First-principles data

Calculations on HfTa3Si4 in Pmmm (P = 5 GPa) with DFT-r2SCAN yield an electronic DOS in a window of about ±0.2 eV centered on the Fermi energy of 0.367 states/eV per atom. Calculations on Bi3InS3Se3 in R3m (-2% biaxial strain parallel to (001)) with DFT (LDA) (remark: doubtful) yield a CBM effective mass of 0.16 m0.